r2SCAN + SOC run on monoclinic Rb2Re3S6 in C2/c finished: valence spin splitting = 0.00 meV, valence spin splitting coefficient α = 0.00 eV Å, conduction spin splitting = 0.00 meV, conduction spin splitting coefficient α = 0.00 eV Å
r2SCAN + SOC run on rhombohedral Zn8O2(BO3)3(OH)3 in R32 finished: valence spin splitting = 3 meV, conduction spin splitting = 0.00 meV